According to r2SCAN with the gap of HSE06, with independent particles, Ba$_{3}$WO$_{6}$ (barium tungsten oxide) (Fm-3m) has a maximum principal index of refraction at λ = 450 nm of 2.13. At the r2SCAN with the gap of HSE06, with independent particles level, Sr$_{3}$ZnNb$_{2}$O$_{9}$ (strontium zinc niobium oxide) (P-3m1) shows a maximum principal index of refraction at λ = 450 nm of 2.17.